crystal  space group  method  result
Au3 In1 Mg4  P4/mmm  r2SCAN  near-Fermi-level density of states (DOS, window half-width ≈ 0.2 eV) 0.288 states/eV per atom
Fe2 Ni7  P-62m  r2SCAN  length of lattice vector a 6.793 angstrom; c lattice constant 2.447 angstrom; crystallographic density Dx 8.873 g cm⁻³; mean nearest-neighbour (NN) spacing 2.391 angstrom